First-principles data

PBEsol with a finer k-mesh on r2SCAN+rVV10 geometries predicts that a polar orthorhombic Hf₀.₅Zr₀.₅O₂(001) thin film (space group Pca2_1) with silicon-terminated CoSi₂(001) top and bottom electrodes shorted together (8 cation planes thick, ordered alloy, fluorite-type CoSi2 strained to fit the film, abrupt single-domain model, polarization counted from cubic fluorite, with 1 O added for each outermost cation at its top interface, polarized toward the top interface) (remark: not checked against measurements; the electrode is strained by up to 5.1%; an electrode reconstructed; includes any change in the interface's reconstruction) has a ΔE vs. stoichiometric interface (ref. O₂, 0 K, no correction) of -4.26 eV per O added.

HSE06 hybrid DFT gives Be on C's site next to O on C's site in C (Fd-3m) (net spin 1 μB at charge -1 and 0 μB at charge -2) (remark: other motions may carry the capture; such barriers missed their lab check, and real ones can be far lower) a Marcus barrier for conduction-band electron capture by the -1 charge state of 0.27 eV.

HSE06-D3(BJ)//r2SCAN+rVV10 with a CCSD(T) cluster correction predicts that the reaction O-H* + O-B(OiPr)2* → (O)2B(OiPr)* + iPrOH (later ligand exchange; following O-H* + B(OiPr)3 → O-B(OiPr)2* + iPrOH; the grafted B is bonded to one O of the surface) on a-SiO₂ slab with a surface OH concentration of 4.1 per nm² (simulation cell of area 1.45 nm²) (remark: not checked against measurements; one patch of a glass that a learned potential made) has an energy of reaction including desorption of the gaseous product of 1.03 eV, a ΔEr to the adsorbed state, before desorption of 0.60 eV and a gaseous product desorption energy of 0.43 eV.

r2SCAN-D4//ωB97X-D3(BJ) gives the gas-phase ScH₂Br···AlH₃ adduct formed prior to ligand exchange to ScH₃ and AlH₂Br (total electron spin 0) (remark: not checked against measurements) a relative enthalpy ΔH at 298 K (isolated reactants taken as zero) of -195.7 kJ/mol.

optB88-vdW//rev-vdW-DF2 gives RuCl₄(ads) → RuCl₃(ads) + Cl(ads) on RuAl(100) (Al termination, Al precoverage 14.9 nm⁻²) (A = 1.07 nm²) (remark: the same calculation in rev-vdW-DF2 missed its lab check on clean surfaces' barriers; an adsorbed state may be short-lived; the saddle has no imaginary mode on a rigid slab; the layer is metastable; the saddle is mainly another motion than the bond's breaking) an ETS − EIS, with the adsorbed reactant as initial state of 0.08 eV.

PBEsol ΔSCF on r2SCAN+rVV10 geometries gives a surface Cl atom (bonded to Hf of the adsorbate; 2.5 Å above the adsorbate-free surface's top heavy atom) beside reacted Hf(MeCp)2Me(OMe) (split into C13H17ClHfO (with Cl from the slab, with no bond to the surface) and CH3 (on Si)) on Si(100)-(2×1) with the dangling bond of every dimer atom saturated by one Cl (surface concentration Γ = 0.42 nm⁻²) (remark: its lab check passed, but had no case like this; other products may be lower) a BE(Cl 2p3/2) relative to E_vac of the surface prior to adsorption (single-line experimental calibration) of 203.23 eV.

LAK ΔSCF on r2SCAN geometries predicts that an O atom (neighbours Ga at 1.80 Å (which has 3 O), Ga at 1.95 Å (5 O), Zn at 1.95 Å (4 O); 2.7 Å from the defect) at an O vacancy (charge +2; the missing O was bonded to 1 In, 1 Ga and 1 Zn; nearest metals Ga at 2.4 Å, Zn at 2.6 Å, In at 2.6 Å, Ga at 2.8 Å and Ga at 2.9 Å) in amorphous oxide with a metal composition of In:Ga:Zn = 1:4:1 (remark: not checked against measurements; a learned potential made the glass; without the cell's charged background, about 0.2 eV higher per unit of positive charge) has a ΔBE(O 1s) relative to the O mean in the defect-free film of 0.82 eV.

r2SCAN + T-matrix and Boltzmann transport gives a lead substitutional on gallium in beta-gallium oxide (octahedral Ga site, +1 charge state, free-carrier scattering neglected, defect concentration 1×10²⁰ cm⁻³, directionally averaged) (remark: this method missed its lab check on dopants that give free carriers; the defect's scattering is probably a little low; probably a little high, from the phonon mesh) a relative lowering of the 300 K lattice thermal conductivity of 25 % and a 300 K thermal resistivity rise due to defects of 18 m K/kW.

r2SCAN meta-GGA predicts that the W_Al + O_i defect complex in copper dialuminide (I4/mcm, tetragonal) (modelled in a 96-site supercell of the θ phase) (remark: not checked against measurements; the interaction reaches far, so further shells and periodic images may matter; only an order of magnitude, with no vibrational entropy) has a log10 of the equilibrium association constant K = [XY]/([X][Y]) in dilute solution at 100 °C (pair and free-solute concentrations per host atom) of 3.6 and a log10 of the equilibrium association constant K = [XY]/([X][Y]) in dilute solution at 400 °C (pair and free-solute concentrations per host atom) of 2.4.

optB86b-vdW on r2SCAN geometries gives beryllium diffusing by the vacancy mechanism in zirconium nitride (Fm3̄m, cubic) (on the Zr sublattice, in a pair with one Zr vacancy) (remark: not checked against measurements; activation energies built on it missed their lab check) a migration barrier in all three dimensions of 3.28 eV and an energy of the highest solute–vacancy exchange transition state above the lowest-energy solute–vacancy pair of 0.70 eV.

r2SCAN on r2SCAN+rVV10 geometries predicts that a C atom (in C10H9Ni; bonded to H and 2 C, and to 2 Mo of the surface) of reacted NiCp2 (split into C10H9Ni (on Mo) and H (on Mo)) on pristine Mo(110) (surface concentration Γ = 0.89 nm⁻²) (remark: other products may be lower) has a Bader charge on C in the ground state of -0.40 e, a final-state Bader charge of C, including the core-hole charge of -1.24 e and a gain in QTAIM electron population of the adsorbate due to the core hole (exaggerates the charge transfer) of 0.86.

r2SCAN meta-GGA predicts that a zirconium substitutional on hafnium adjacent to nitrogen at an interstitial site in monoclinic hafnium oxide (charge -1, on the O site with 3 Hf at 2.04 to 2.14 Å, atom: Zr with 7 O at 2.05 to 2.34 Å and 1 N at 2.22 Å, part of the defect) has a ground-state Bader charge of Zr of 2.60 e.

PBEsol ΔSCF on r2SCAN+rVV10 geometries predicts that an S atom (bonded to Si and Ge of the surface) of adsorbed atomic S on H/Si₀.₅Ge₀.₅(100)-(2×1) with two H per dimer, one on each atom (surface concentration Γ = 0.82 nm⁻²) (remark: not checked against measurements; one random arrangement of the alloy; a bond of the surface opens) has a S 2p3/2 BE shift from S with 2 bonded H neighbors in H₂S vapor of -3.84 eV.

r2SCAN+rVV10 predicts that vacancy-compensated Mg-doped Pca2₁ Hf₀.₅Zr₀.₅O₂, Mg on 6.25% of cation sites and vacancies on 3.12% of O sites (film orientation (111), biaxial strain 0%, one Hf₁₅Zr₁₅Mg₂O₆₂ SQS, switching path: uniform, via tetragonal) (remark: not checked against measurements; the tetragonal structure is distorted) has a ferroelectric switching energy barrier of 32.7 meV per formula unit, an energy of the switched state relative to the initial state, with the dopant sites unchanged of 6.2 meV per formula unit, a Ps = ΔP/2 along the c axis of 45.5 μC/cm² and a spontaneous polarization Ps perpendicular to the film plane of 26.5 μC/cm².

ωB97M-V//r2SCAN+rVV10 gives the reaction Ga* + THF(g) → Ga(THF)* at a top Ga atom (originally bonded to 5 F) on fivefold site of GaF₃(011̄2) (cell area 2.01 nm²) (remark: not checked against measurements) a ΔE_uptake of the ligand of -1.95 eV.

PBE0-D3(BJ) on r2SCAN+rVV10 geometries predicts that the reaction Te-O + NH3 → Te-NH2 + H-O of one molecule with one Te-O bond in TeO₂ in the amorphous state (for one representative 2.03 Å Te–O bond, attacked Te coordinated by 4 O, leaving O by 2 Te, Te–O–Te angle 123°) (remark: a learned potential made the glass; the attacked bond doesn't fully break) has a theoretical Eg(Γ) at the transition state of 4.41 eV.